| Crystal | Space group | Case | Method | Remark | Result |
|---|---|---|---|---|---|
| γ-selenium dioxide | - | +1.8% shear, axes [001] and [100] | B1WC | - | calculated VBM–CBM gap 5.0 eV |
| Li3Hg2In3Se8 | P-4 | - | PET-OMat-S (machine-learned potential) | - | C44 20.35 GPa; ν_VRH 0.312; polycrystalline longitudinal elastic wave velocity vl 3.141 km s⁻¹; isotropic aggregate VS 1.643 km s⁻¹; Debye temperature ΘD from the average sound velocity 180.2 K |
| sodium tin bromide (NaSnBr3) | P1 | 14% unlike-species pairs, Cm ordering | LDA | doubtful: it includes the strain energy of another functional's geometry | total-energy difference E − E(ordered Cmc21) -24.69 meV per atom |
| alpha-oxygen | - | -4.5% equibiaxial strain in (100), other strain components zero | rVV10+SOC | doubtful: the cells may differ in a second way, such as a distortion that only some of them made, so their differences needn't come from the stated change | calculated VBM–CBM gap 1.1 eV |
| VCo2Ge | Fm-3m | - | HSE12s | - | calculated VBM–CBM gap 0.0 eV |
| NbVMo4 | P21/m | biaxially strained by +2.4% in the (001) plane | PBEsol | - | cell volume per atom 16 Å^3/atom |
| HfMn2Al5 | I4/mmm | - | PBEsol | - | density ρ 5.979 g/cc; nearest-neighbor distance averaged over all atoms 2.579 Å; lattice parameter a 3.921 Å; c lattice constant 15.29 Å; mean Hf-site bond distance (CN = 12) 2.869 Å |
| Sc2AgGa2 | P4/mbm | - | HISS | - | minimum optical phonon frequency ω_min at the Γ point (imaginary modes negative) 69.01 cm⁻¹ |
| europium dicarbide (EuC2) | C2/c | - | rMS-RPBEl | - | electronic DOS in a window of about ±0.2 eV centered on the Fermi energy 1.787 states/eV per atom; degree of spin polarisation around EF 93.83 %; largest atomic spin magnetic moment 6.450 μB |
| Hf2ZrS4Te2 | P3m1 | - | r2SCAN+D3(BJ) | - | electronic DOS in a window of about ±0.2 eV centered on the Fermi energy 0.197 states/eV per atom |
| C12H12S4 | P21/c | at 1 GPa | rVV10 | - | minimum optical phonon frequency ω_min at the Γ point (imaginary modes negative) 20.61 cm⁻¹ |
| NbV5C4 | P4/m | - | LDA | - | electronic DOS in a window of about ±0.2 eV centered on the Fermi energy 0.545 states/eV per atom |